First-principles data

The band of the bend of GeH bonded to Ge and two Si (4 modes per cell) at the reacting site after the step Cl* + H* → HCl(g) (with one atom from each of two neighbouring top atoms that aren't dimerised (GeH-Cl and GeH-H); each site atom also has an outer H) on otherwise H-passivated Si(001)-(2×1) surface (2.4 nm² per periodic cell) was studied in PBEsol (remark: not checked against measurements; the product may have lower forms), where its infrared intensity (per cell, field normal to the surface) equals 0.1 km/mol.